SnGeSiN4 in Cm, monoclinic, (001)-plane biaxial strain: +1%, cell clamped out of plane by PBE0@PBE => calculated smallest direct gap 2.902 eV
half-Heusler TiNiGe in F-43m by GW (G₀W₀@PBE) => calculated smallest direct gap 2.027 eV
InGa2ScN4 in P-42m, tetragonal, +1% axial strain in the [100] direction by DFT (PBEsol) => calculated smallest direct gap 1.806 eV
ordered GaP0.5As0.5 in P3m1, trigonal by hybrid DFT (HSE06) => calculated smallest direct gap 1.547 eV; vs experiment: GaP0.5As0.5 (alloy, F-43m): smallest direct gap 2.04 eV (polycrystal, 1e+17 carriers per cm³, 300 K, electroreflectance)